DFT results

initially clean asymmetric-dimer Si(100)-p(2×2) with H added to a coverage of 1.7 × 10¹⁴ atoms/cm², recoil ejection of H from the surface, PKA: outermost H with 1 H–Si bond to the surface, direction: outward normal, cell: 1.18 nm², temperature: 0 K by r2SCAN meta-GGA (remark: Bader's method divides the host's own bonds unreliably) → mean Bader charge of the Si bonded to it (before the kick) 0.59 e